DFT results

Crystal  System  Theory  Remark  Result
HCOOH* → COOH* + H* on acac-precovered Ir(111) (3.1 acac/nm²)  1.61 nm² cell, acac: acetylacetonate  r²SCAN+rVV10//rev-vdW-DF2  the same calculation in rev-vdW-DF2 missed its lab check on clean surfaces' barriers; the layer has a lower arrangement that the search missed; counts from the reactant's rearranged layer; the top may be too high, as its layer is in a higher form than the reactant's; the search may have missed a lower arrangement of the layer; any barrier to entering the layer is left out  ETS − E(gas-phase reactant) -0.31 eV
Rh(hfac)(CO)2* → Rh(hfac)(CO)* + CO* on Rh(111) at 7.6 O per nm² precoverage  1.57 nm² cell, hfac: hexafluoroacetylacetonate  optB88-vdW//rev-vdW-DF2  the same calculation in rev-vdW-DF2 missed its lab check on clean surfaces' barriers; the layer has a lower arrangement that the search missed; the layer rearranges into a higher form than its reference, and a lower one may exist; the search may have missed a lower arrangement of the layer  ETS − E(gas-phase reactant) -1.52 eV; change in transition-state energy from the clean surface, with both energies relative to the gas 1.52 eV
SiH2Cl2* → SiH2Cl* + Cl* on F-precovered, Si-terminated TaSi2(10-12) (15.7 F/nm²)  1.53 nm² cell  optB88-vdW//rev-vdW-DF2  the same calculation in rev-vdW-DF2 missed its lab check on clean surfaces' barriers; the layer has a lower arrangement that the search missed; the surface itself rearranges; counts from the reactant's rearranged layer; the top may be too high, as its layer is in a higher form than the reactant's; the search may have missed a lower arrangement of the layer; may include a further rebuilding of the surface  ETS − E(gas-phase reactant) 2.63 eV
TiCl4* → TiCl3* + Cl* on Si-terminated C54-TiSi2(111) with preadsorbed CH3 at 8.8 nm⁻²  1.36 nm² cell  rev-vdW-DF2  this method missed its lab check on clean surfaces' barriers; the surface itself rearranges; may include a further rebuilding of the surface  ETS − E(gas-phase reactant) 1.13 eV
the reaction Cu(P(CH3)3)(acac)* → Cu(CH3C(O)CHC(CH2)O)(P(CH3)3)* + H* on Al-terminated θ-CuAl2(001) precovered with 2.7 CH3CH(CH2)CH3 per nm²  1.83 nm² cell, acac: acetylacetonate  r²SCAN+rVV10//rev-vdW-DF2  the same calculation in rev-vdW-DF2 missed its lab check on clean surfaces' barriers; the surface itself rearranges; the layer rearranges into a higher form than its reference, and a lower one may exist; the search may have missed a lower arrangement of the layer  ETS − E(gas-phase reactant) -2.34 eV; change in transition-state energy from the clean surface, with both energies relative to the gas -0.18 eV
reaction Al(C2H5)3* → Al(C2H5)2* + C2H5* on Al-terminated γ-TiAl(110) precovered with 6.6 C2H5 per nm²  1.37 nm² cell  optB88-vdW//rev-vdW-DF2  the same calculation in rev-vdW-DF2 missed its lab check on clean surfaces' barriers; the barrier may be too high, as the path starts above the reactants' lowest state; the saddle has no imaginary mode on a rigid slab; the surface itself rearranges; the layer rearranges into a higher form than its reference, and a lower one may exist; may include a further rebuilding of the surface  ETS − E(gas-phase reactant) 2.50 eV
transfer of one hydrogen atom from (CH3)3CNH2* to the surface, leaving (CH3)3CNH*, on Mo(110) initially covered with 2.3 Cp rings/nm²  1.75 nm² cell  RPBE//rev-vdW-DF2  any barrier to entering the layer is left out  ETS − E(gas-phase reactant) 1.40 eV
dissociation of adsorbed SiH2I2 into adsorbed SiH2I and I on CH2CHCH2-precovered Co/Si-terminated CoSi(100) (3.4 CH2CHCH2/nm²)  1.17 nm² cell  optB88-vdW//rev-vdW-DF2  the same calculation in rev-vdW-DF2 missed its lab check on clean surfaces' barriers; the barrier may be too high, as the path starts above the reactants' lowest state; the layer rearranges into a higher form than its reference, and a lower one may exist  ETS − E(gas-phase reactant) -0.76 eV; change in transition-state energy from the clean surface, with both energies relative to the gas 1.54 eV
reaction HCHO* → HCO* + H* on Ru(0001) precovered with 1.3 hfac per nm²  1.59 nm² cell, hfac: hexafluoroacetylacetonate  RPBE//rev-vdW-DF2  any barrier to entering the layer is left out  ETS − E(gas-phase reactant) -0.46 eV
reaction ScCp2Cl* → ScCp2* + Cl* on Al/Sc-terminated Al3Sc(111) precovered with 6.9 Cl per nm²  2.03 nm² cell  rev-vdW-DF2  this method missed its lab check on clean surfaces' barriers; the barrier may be too high, as the path starts above the reactants' lowest state; any barrier to entering the layer is left out  ETS − E(gas-phase reactant) -0.29 eV
reaction Ru(chd)(CO)3* → Ru(cyclo[CH2CHCHCHCHCH])(CO)3* + H* on Al-terminated RuAl(100) precovered with 1.9 CH3CH(CH2)CH3 per nm²  1.61 nm² cell, chd: 1,3-cyclohexadiene  r²SCAN+rVV10//rev-vdW-DF2  the same calculation in rev-vdW-DF2 missed its lab check on clean surfaces' barriers; any barrier to entering the layer is left out  ETS − E(gas-phase reactant) -0.28 eV
reaction Ni(dmap)2* → Ni(CH3N(CH3)CHCH(CH3)O)(dmap)* + H* on Ni/Si-terminated NiSi(111) precovered with 3.9 I per nm²  1.54 nm² cell, dmap: 1-dimethylamino-2-propoxide  rev-vdW-DF2  this method missed its lab check on clean surfaces' barriers; the barrier may be far too high, as the path may not begin at the reactant's lowest pose; the layer rearranges into a higher form than its reference, and a lower one may exist; any barrier to entering the layer is left out  ETS − E(gas-phase reactant) -1.57 eV
reaction SiH3CH3* → CH3* + SiH3* on Si-terminated PtSi(011) (axes b < a < c) precovered with 6.3 Cl per nm²  1.58 nm² cell  RPBE//rev-vdW-DF2  only an estimate, as no saddle converged  ETS − E(gas-phase reactant) 3.20 eV
TaCl5* → TaCl4* + Cl* on I-precovered, Al-terminated Al3Ta(110) (4.3 I/nm²)  1.4 nm² cell  rev-vdW-DF2  this method missed its lab check on clean surfaces' barriers; any barrier to entering the layer is left out  ETS − E(gas-phase reactant) -0.19 eV
SiHCl3* dissociation into SiHCl2* and Cl* on the Si-terminated (112) surface of tetragonal MoSi2 with 5.6 preadsorbed I atoms per nm²  1.24 nm² cell  RPBE//rev-vdW-DF2  the barrier may be too high, as the path starts above the reactants' lowest state; the surface itself rearranges; the layer rearranges into a higher form than its reference, and a lower one may exist; the search may have missed a lower arrangement of the layer  ETS − E(gas-phase reactant) 3.11 eV
Si3H8* → SiH3SiHSiH3* + H* on the Si-terminated tetragonal WSi2(112) surface with 9.6 CO/nm² preadsorbed  1.24 nm² cell  r²SCAN+rVV10//rev-vdW-DF2  the same calculation in rev-vdW-DF2 missed its lab check on clean surfaces' barriers; the layer has a lower arrangement that the search missed; the surface itself rearranges; counts from the reactant's rearranged layer; the top may be too high, as its layer is in a higher form than the reactant's; the search may have missed a lower arrangement of the layer; may include a further rebuilding of the surface; the layer is metastable; the top lies below the separated reactants or products  ETS − E(gas-phase reactant) 1.07 eV; change in transition-state energy from the clean surface, with both energies relative to the gas 1.28 eV
elementary step SiH4* → SiH3* + H* on CoSi2(111) (Si termination) with CH2CHCH2 pre-adsorbed at 6.3 per nm²  1.12 nm² cell  optB88-vdW//rev-vdW-DF2  the same calculation in rev-vdW-DF2 missed its lab check on clean surfaces' barriers; the barrier may be too high, as the path starts above the reactants' lowest state; the surface itself rearranges; the layer rearranges into a higher form than its reference, and a lower one may exist; the search may have missed a lower arrangement of the layer; the barrier may be too low, as DFT didn't follow the whole path  ETS − E(gas-phase reactant) 1.95 eV
dissociation of adsorbed Al(N(CH3)2)2(Cp) into Al(N(CH3)2)2 and Cp, both adsorbed, on Al-terminated NiAl(100)  -  optB88-vdW//rev-vdW-DF2  the same calculation in rev-vdW-DF2 missed its lab check  ETS − E(gas-phase reactant) -3.29 eV
reaction TiCpCl3* → Ti(cyclo[CCHCHCHCH])Cl3* + H* on Al-terminated Al3Ti(110) precovered with 2.9 CH3CH(CH2)CH3 per nm²  1.4 nm² cell  r²SCAN+rVV10//rev-vdW-DF2  the same calculation in rev-vdW-DF2 missed its lab check on clean surfaces' barriers; the layer rearranges into a higher form than its reference, and a lower one may exist; the search may have missed a lower arrangement of the layer; any barrier to entering the layer is left out  ETS − E(gas-phase reactant) 0.06 eV
the reaction SiH3N(C(CH3)(NCH(CH3)2))(CH(CH3)2)* → iPr-amd* + SiH3* on Cu(111)  iPr-amd: N,N'-diisopropylacetamidinate  RPBE//rev-vdW-DF2  -  ETS − E(gas-phase reactant) 1.91 eV